First-principles data

PET-OMat-S (machine-learned potential) gives a freestanding sheet of germanium selenide (under an in-plane biaxial strain of +1%) a strain energy of 1.486 meV/atom and an average in-plane stress (tensile positive) of 0.397 N/m.
MACE-MPA-0 (machine-learned potential) predicts that lithium niobite [P6₃/mmc] ((0001) biaxial strain, ε∥ = +1%, ε⊥ = 0) has a strain energy of 2.969 meV/atom and a mean in-plane stress σ∥ (positive = tensile) of 4.625 GPa.
PET-MAD-S 1.6 (machine-learned potential) predicts that GeSi7 [R3] (+2.25% shear strain between [1-100] and [0001]) has a strain energy of 1.827 meV/atom and a shear component of the stress tensor of 1.398 GPa.
GGA-PBEsol predicts that anatase-type tin dioxide (uniaxial [110] strain of -3%) has a strain energy of 4.468 meV/atom and a σ (uniaxial, tension positive) of -3.279 GPa.
GGA-PBE gives Si₅C₃Ge₂ [R3m] (+1% equibiaxial strain in (0001)) (remark: doubtful) a strain energy of 2.173 meV/atom.
MACE-MPA-0 (machine-learned potential) gives Ni₂GaBi [Pmn2₁] (-0.8% equibiaxial strain in (001)) a strain energy of 0.520 meV/atom and a mean in-plane stress σ∥ (positive = tensile) of -0.645 GPa.
SevenNet-l3i5 (machine-learned potential) predicts that EuNi₂Ge₂ [I4/mmm] (uniaxial ε_[110] = -1.5%, ε⊥ = 0) has a strain energy of 1.662 meV/atom and a σ (uniaxial, tension positive) of -2.110 GPa.
SevenNet-0 (machine-learned potential) gives Li₂TaNbO₆ [C2] (-1.5% equibiaxial strain in (001)) a strain energy of 3.732 meV/atom and a mean in-plane stress σ∥ (positive = tensile) of -3.253 GPa.
GGA-PBE gives ordered Sn₀.₂Si₀.₈C [R3m] (+1.5% equibiaxial strain in (0001)) a strain energy of 7.496 meV/atom and a mean in-plane stress σ∥ (positive = tensile) of 6.806 GPa.
Stillinger-Weber (force field) predicts that ordered Cd₀.₂₅Hg₀.₇₅Te [P4̄m2] (shear strain of +3% between the [100] and [001] directions) has a strain energy of 1.791 meV/atom and a shear component of the stress tensor of 0.554 GPa.
CHGNet 0.3.0 (machine-learned potential) gives Li2ZrF6 [P-31m] (+1% biaxial strain in the (0001) plane, other dimensions held) a strain energy of 0.869 meV/atom and a mean in-plane stress σ∥ (positive = tensile) of 1.127 GPa.
PBEsol+D3 gives LuBi₂O₄Cl [P4/mmm] (-1.5% equibiaxial strain in (001)) a strain energy of 6.176 meV/atom and a mean in-plane stress σ∥ (positive = tensile) of -4.103 GPa.